{"formula": "gaseous AlCl(NiPr2)⁺", "case": "singlet, cation of: chloro(diisopropylamido)aluminium", "xc": "ωB97X-D3(BJ)", "ZPE correction [eV]": 5.375}
{"formula": "gaseous AlH2I⁺", "case": "doublet, cation of: dihydridoiodoaluminium", "xc": "ωB97X-D3(BJ)", "ZPE correction [eV]": 0.364}
{"formula": "gaseous WF5(NEtMe)⁻", "case": "doublet, anion of: (ethylmethylamido)pentafluorotungsten", "xc": "ωB97X-D3(BJ)", "ZPE correction [eV]": 3.306}
{"formula": "gaseous NF2Br⁺", "case": "doublet, cation of: bromodifluoroamine", "xc": "ωB97X-D3(BJ)", "ZPE correction [eV]": 0.261}
{"formula": "gaseous GeCl2", "case": "name: germanium dichloride", "xc": "ωB97X-D3(BJ)", "ZPE correction [eV]": 0.061}
{"formula": "gaseous CCl2I⁺", "case": "singlet, cation of: dichloroiodomethyl radical", "xc": "ωB97X-D3(BJ)", "ZPE correction [eV]": 0.211}
{"formula": "gaseous ZnCl2(AsH3)⁻", "case": "doublet, anion of: (arsine)dichlorozinc", "xc": "ωB97X-D3(BJ)", "ZPE correction [eV]": 0.687, "highest harmonic frequency ω_max [1/cm]": 2317}
{"formula": "gaseous IrCp(CO)(OH2)⁺", "case": "doublet, cation of: aqua(carbonyl)(cyclopentadienyl)iridium", "xc": "ωB97X-D3(BJ)", "ZPE correction [eV]": 3.236}
{"formula": "gaseous 1-C6H12", "case": "name: 1-hexene", "xc": "ωB97X-D3(BJ)", "ZPE correction [eV]": 4.539}
{"formula": "gaseous ICl3⁺", "case": "doublet, rearranged, cation of: iodine trichloride", "xc": "ωB97X-D3(BJ)", "ZPE correction [eV]": 0.082}
{"formula": "gaseous SnClBr2⁻", "case": "singlet, anion of: dibromochlorotin", "xc": "ωB97X-D3(BJ)", "ZPE correction [eV]": 0.060}
{"formula": "gaseous SbH2Cl", "case": "name: chlorodihydridoantimony", "xc": "ωB97X-D3(BJ)", "ZPE correction [eV]": 0.407}